Calculated properties

TaRuRhGe [I-4m2] was studied in GGA-PBEsol, where its heat of formation equals -0.47 eV per atom.
Within PET-OMAD-S (machine-learned potential), Y2Cu2Ga [Immm] is found to have a heat of formation of -0.41 eV per atom.
Mg2SbAsSe6 [R3] was studied in r2SCAN+D3(BJ), where its heat of formation equals -0.61 eV per atom.
Rh2MoWO10 [Pmm2] was studied in GGA-PBEsol (remark: doubtful), where its heat of formation equals -1.40 eV per atom.
Pt4Ni3PdAu4Ga4 [I4mm] was studied in r²SCAN, where its heat of formation equals -0.31 eV per atom.
CdZn2S3 [R3m] was studied in r²SCAN, where its heat of formation equals -0.91 eV per atom.
Within rev-vdW-DF2, MnFe2Ni4Ga [Amm2] (remark: doubtful: it includes the strain energy of another functional's geometry) is found to have a heat of formation of -0.07 eV per atom.
Ga4AlN3P2 [C2] was studied in vdW-DF3-opt2 (remark: doubtful: it includes the strain energy of another functional's geometry), where its heat of formation equals -0.48 eV per atom.
KAs [P212121] was studied in WC (remark: doubtful: it includes the strain energy of another functional's geometry), where its heat of formation equals -0.52 eV per atom. As measured, it has a formation enthalpy of -102.9 kJ/mol (298 K).
Within LDA, Zr3Zn4In2 [C2/m] (remark: doubtful: it includes the strain energy of another functional's geometry) is found to have a heat of formation of -0.33 eV per atom.
Within r2SCAN+D4, a nanosheet of Ga2Se5 [C2/m] (1-layer-thick film) (remark: doubtful: it includes the strain energy of another functional's geometry) is found to have a heat of formation of -0.40 eV per atom.
MgLaPd2Al [P4/nmm] was studied in HSE (remark: doubtful: it includes the strain energy of another functional's geometry), where its heat of formation equals -0.89 eV per atom.
KAuC2 [P4/mmm] was studied in TPSS (remark: doubtful: it includes the strain energy of another functional's geometry), where its heat of formation equals 0.11 eV per atom.
Within GGA-PBEsol, ScSe [P-6m2] is found to have a heat of formation of -1.61 eV per atom.
Within GGA-PBEsol, Ba2Pt2Ga2SnPbGe2 [C2] is found to have a heat of formation of -0.66 eV per atom.
Zr6Co6LiNi2 [Immm] was studied in r²SCAN, where its heat of formation equals -0.17 eV per atom.
Ag2GeS2Te [Cmc21] was studied in HSE, where its heat of formation equals -0.25 eV per atom.
Within HSE, IrBiSb [P21/c] (remark: doubtful: it includes the strain energy of another functional's geometry) is found to have a heat of formation of -0.36 eV per atom.
Within MACE-MPA-0 (machine-learned potential), ScIn3Ga4O12 [C2/m] is found to have a heat of formation of -2.11 eV per atom.
Hf2CN [P4/nmm] was studied in r2SCAN+SOC (remark: doubtful: it includes the strain energy of another functional's geometry), where its heat of formation equals -1.57 eV per atom.
SrAgCuGe2 [I-4m2] was studied in HSE, where its heat of formation equals -0.33 eV per atom.
ZrSn3Se8 [P2/m] was studied in OFR2 (remark: doubtful: it includes the strain energy of another functional's geometry), where its heat of formation equals -0.62 eV per atom.
Pd2AuBi4 [R-3m] was studied in HSE (remark: doubtful: it includes the strain energy of another functional's geometry), where its heat of formation equals -0.28 eV per atom.
Within rVV10, CaSn2S5 [Pmmn] is found to have a heat of formation of -0.87 eV per atom.